Computed values

| Compound | Symmetry | System | Theory | Result |
|---|---|---|---|---|
| K2Y4Cu4Se9 | #12 | - | DFT (r2SCAN) | electronic dielectric permittivity εel (r2SCAN meta-GGA) 7.18 |
| RbBa2Cr2F11 | #139 | - | r2SCAN+U | ΔEf -3.5 eV per atom |
| V2O5 | Pnma | (001) surface | r2SCAN+D4 | E_surf 0.2 J/m² |
| Cs3EuCu4(SO4)8 | #1 | - | r2SCAN+U | largest site-resolved magnetic moment 6.81 μ_B; saturation magnetization 0.24 T |